formula	symmetry	system	theory	result
NiSi	Pnma, #62	defect complex of Ge_Si with off-centre C_Ni, MnP structure type, 96-site cell, separated by 3.41 Å (3.93 Å between the unrelaxed lattice sites), 1 common host neighbour(s), C with 4 Si and 1 Ni neighbours	r2SCAN	nearest C–Si separation 1.89 angstrom; C off-site displacement 0.91 angstrom
TaSi$_{2}$	P6$_{2}$22, #180	C hopping between interstitial positions, highest TS for [001] diffusion, C coordination: 1 Si + 1 Ta	r2SCAN	nearest C–Si separation 1.74 angstrom; nearest C–Ta separation 1.92 angstrom; d(C–nearest ideal Si site) 1.13 angstrom; carbon hopping distance 1.57 angstrom